Simulation summary

| crystal | case | functional | remark | Na 1s core-level binding energy shift relative to substitutional Na on the Cu site in charge state 0 [eV] |
|---|---|---|---|---|
| cuprite Cu2O | H_i–Na_Cu, charge +1, atom: Na with 4 O at 2.16 to 2.33 Å, 1 H at 2.21 Å and 2 Cu at 2.59 to 2.76 Å, part of the defect | HSE06 ΔSCF on r2SCAN geometries | such values missed their lab check, which had only other elements | 0.66 |